First-principles data

## Sb4Te2S (space group #166), Sb_Te[0], 28-site supercell, all Δμ = 0 relative to the elemental phases
vdW-DF2 results
remark: doubtful: it includes the strain energy of another functional's geometry
defect formation energy: 0.19 eV

## ScRuFe2C (space group #123), V_Ru[0], 30-site supercell, all Δμ = 0 relative to the elemental phases
N12 results
remark: doubtful: it includes the strain energy of another functional's geometry
defect formation energy: 2.02 eV

## CrNi5(10-10) slab (space group #189), thickness t = 3.7 Å
HISS results
net moment: 1.46 μB/atom

## MgY2Se3, (001) film, about 9 Å thick (on the ordered crystal's own axes)
DFT (LDA) results
density of states within about 0.2 eV of the Fermi level: 0.540 states/eV per atom

## In3SbTe2 (space group P-3m1), (10-10) surface, 7.5 Å film
HISS results
remark: doubtful: this k-mesh is coarse for a metal
ionization energy: 4.58 eV

## D88 pentatitanium trisilicide
DFT-r2SCAN results
lattice constant a: 7.446 Å
lattice constant c: 5.109 Å
experimental value: a = 7.465 Å (hexagonal)

## L12-ordered CrPt3, Ga_Cr, substitution level 1/8
DFT-HSE06 results
remark: doubtful: the cells may be in different spin or electronic states, so their differences needn't come from the stated change
density of states within about 0.4 eV of the Fermi level: 0.741 states/eV per atom
spin polarisation near the Fermi level: 35.44 %
net spin moment of the cell: 20.08 μB

## Ga7P2As5 (space group #119), Ga_P[0], 28-site supercell, all Δμ = 0 relative to the elemental phases
DFT-HSE06 results
remark: doubtful: it includes the strain energy of another functional's geometry
defect formation energy: 2.86 eV

## Cs6Sn2Bi3Sb3 (space group #1)
DFT-r2SCAN results
density: 5.124 g/cm³
mean distance to the nearest neighbour: 3.367 Å
lattice constant a: 8.887 Å
lattice constant b: 8.887 Å
lattice constant c: 9.838 Å
mean distance from Sb to its 2 nearest neighbours: 2.946 Å

## PdPtF8 (space group #44)
DFT-HSE06 results
density: 5.712 g/cm³
mean distance to the nearest neighbour: 1.889 Å
lattice constant a: 6.648 Å
lattice constant b: 6.627 Å
lattice constant c: 5.984 Å
mean distance from Pd to its 6 nearest neighbours: 1.936 Å

## Cs2Sr2AsSb (space group #99), Sr_i[0], simulation box of 24 atoms
DFT-r2SCAN results
calculated widest gap near the Fermi level: 1.128 eV
calculated gap between filled and empty levels: 0.393 eV

## 15R-zinc monosulfide, Br_S (site 1 of 5), substitution level 1/15
DFT-HSE06 results
remark: doubtful: it includes the strain energy of another functional's geometry
substitution energy: 2.52 eV

## AuAgBiSe3 (space group P21/m)
DFT-PBEsol results
elastic Debye temperature: 119.1 K

## HfTiGe4 (space group Amm2), (010) surface, 7.4 Å film
vdW-DF2 results
work function: 4.78 eV

## RhCu4Al5(110) slab (space group #83), thickness t = 9.3 Å
DFT-PBEsol results
calculated band gap: 0.00 eV

## Sc2Ti2Sn2O (space group I4/mmm), (100) surface, 4.1 Å film
DFT-PBEsol results
surface energy: 1.48 J/m2